| formula | symmetry | case | theory | remark | result |
|---|---|---|---|---|---|
| Al2 Cu1 | I4/mcm, No. 140 | freestanding [001]-oriented nanowire, 0.83 nm in diameter,, longitudinal transport at 300 K, one 18-atom Al12Cu6 unit per period, from projections onto atom-centered spheres | r²SCAN | - | proportion of the total ballistic conductance G_bal on atoms with reduced coordination 77.0 % |
| N1 Ta1 | P-6m2, No. 187 | freestanding [10-10]-oriented nanowire, 0.99 nm in diameter,, longitudinal transport at 300 K, one 36-atom Ta18N18 unit per period, from projections onto atom-centered spheres | r²SCAN | magnetic here, unlike the bulk, perhaps spuriously | proportion of the total ballistic conductance G_bal on atoms with reduced coordination 69.0 % |
| Mo | Im-3m, No. 229 | freestanding 0.91 nm (111) film, 10 monolayers, 300 K, transport along [10-1], projected onto atomic spheres | r²SCAN | - | G_layer/G_total (ballistic, layer 1 from the top) 12.2 %; G_layer/G_total (ballistic, layer 2 from the top) 10.0 %; G_layer/G_total (ballistic, layer 3 from the top) 13.5 %; G_layer/G_total (ballistic, layer 4 from the top) 6.6 %; G_layer/G_total (ballistic, layer 5 from the top) 7.7 % |
| Ir | Fm-3m, No. 225 | freestanding 4.04 nm (100) film, 21 monolayers, 300 K, transport along [011], projected onto atomic spheres | r²SCAN | a lower magnetic state may have been missed | G_layer/G_total (ballistic, layer 1 from the top) 5.9 %; G_layer/G_total (ballistic, layer 2 from the top) 4.7 %; G_layer/G_total (ballistic, layer 3 from the top) 4.3 %; G_layer/G_total (ballistic, layer 4 from the top) 4.7 %; G_layer/G_total (ballistic, layer 5 from the top) 4.4 %; G_layer/G_total (ballistic, layer 6 from the top) 4.5 % |
| Co1 Si1 | P213, No. 198 | freestanding 0.62 nm (110) film, 12 atomic layers thick, Si termination on both surfaces, each cut 0.58 Å above the underlying Co/Si plane, T = 300 K, I ∥ [001], atomic-sphere projection | r²SCAN | magnetic here, unlike the bulk, perhaps spuriously; functionals differ widely on its moments | layer-resolved ballistic conductance fraction (layer 1 from the top, Si plane) 3.8 %; ballistic conductance projected onto layer 2 from the top (Co + Si), normalized to the total 17.3 %; layer-resolved ballistic conductance fraction (layer 3 from the top, Co plane) 5.8 %; layer-resolved ballistic conductance fraction (layer 4 from the top, Co plane) 10.3 %; ballistic conductance projected onto layer 5 from the top (Co + Si), normalized to the total 9.8 %; layer-resolved ballistic conductance fraction (layer 6 from the top, Si plane) 1.2 % |
| Co1 Si2 | Fm-3m, No. 225 | freestanding 1.24 nm (100) film, thickness 9 atomic layers, two Si-terminated surfaces, plus an ordered top-side Cl adlayer, areal density 7.1 at./nm², T = 300 K, I ∥ [011], resolved by atomic-sphere weights | r²SCAN | - | layer-resolved ballistic conductance fraction (layer 6 from the top, Co plane) 15.1 %; layer-resolved ballistic conductance fraction (layer 7 from the top, Si plane) 4.0 %; layer-resolved ballistic conductance fraction (layer 8 from the top, Co plane) 20.7 %; layer-resolved ballistic conductance fraction (layer 9 from the top, Si plane) 10.5 % |
| Ni1 Si1 | Pnma, No. 62 | freestanding 1.34 nm (010) film, 8 monolayers, 300 K, transport along [100], projected onto atomic spheres | r²SCAN | - | ballistic conductance projected onto layer 1 from the top (Ni + Si), normalized to the total 16.5 %; ballistic conductance projected onto layer 2 from the top (Ni + Si), normalized to the total 11.8 %; ballistic conductance projected onto layer 3 from the top (Ni + Si), normalized to the total 10.9 %; ballistic conductance projected onto layer 4 from the top (Ni + Si), normalized to the total 10.8 % |
| RhAl | Pm-3m | free-standing 1.94 nm thick (100) film, 13 atomic layers, both faces Al-terminated, 300 K, current along [010], by projection on atomic spheres | r²SCAN | magnetic here, unlike the bulk, perhaps spuriously | layer-resolved ballistic conductance fraction (layer 7 from the top, Al plane) 0.9 % |